First-principles data

Task: estimate the DFT-PBEsol result for TiGeSi2O8 (Immm) (+2% biaxial strain in the (100) plane).
Answer: directionally averaged hole effective mass (harmonic mean) 1.678 m₀, strain energy 8.775 meV/atom and avg. in-plane stress (+ = tension) 7.675 GPa

Task: estimate the DFT-PBE result for a sheet of Bi2STe2 (remark: doubtful).
Answer: VBM depth below vacuum 6.18 eV

Task: estimate the SevenNet-l3i5 (machine-learned potential) result for ordered In$_{0.5}$Ga$_{0.5}$Sb$_{0.5}$As$_{0.5}$ (P3m1).
Answer: formation energy per atom -0.14 eV/atom

Q: What does DFT-PBE give for CuH (copper hydride) (P6$_3$mc) (+1% isotropic strain within the (10$\bar{1}$0) plane)?
A: The frequency of the lowest Γ-point optical mode (negative values denote imaginary frequencies) is 84.67 1/cm.